Computed values

* hexagonal TaSnSe2 in P-6m2: HSE06 density of states within about 0.4 eV of the Fermi level 0.349 states/eV per atom
* HfZrPt2Ga4 in Amm2: MS0 density of states within about 0.4 eV of the Fermi level 0.373 states/eV per atom
* tetragonal PbNi2Sn2O7 in I4/mmm: LDA (remark: not the ground state) density of states within about 0.4 eV of the Fermi level 0.323 states/eV per atom, spin polarisation near the Fermi level -31.52 %, largest spin moment on one atom 1.385 μB
* TiCoAl2 in Cmmm: HSE06 density of states within about 0.4 eV of the Fermi level 0.431 states/eV per atom
* orthorhombic Hf3ZrTi2Au3Cu3 in Cmm2, +1.2% uniaxial strain parallel to [001]: r²SCAN+SOC density of states within about 0.4 eV of the Fermi level 0.504 states/eV per atom
* FeCo2Ir6 in P-31m: optB86b-vdW (remark: not the ground state) density of states within about 0.4 eV of the Fermi level 1.169 states/eV per atom, spin polarisation near the Fermi level -9.19 %, largest spin moment on one atom 2.528 μB, energy of mixing from FeIr2 and CoIr2 in the P-3m1 structure -7.673 meV/atom
* AuSn2Bi in C2/m: optB86b-vdW density of states within about 0.4 eV of the Fermi level 0.520 states/eV per atom
* orthorhombic ordered Fe2As0.5P0.5 in Imma: vdW-DF2 (remark: not the ground state) density of states within about 0.4 eV of the Fermi level 1.040 states/eV per atom, spin polarisation near the Fermi level -53.44 %, largest spin moment on one atom 2.515 μB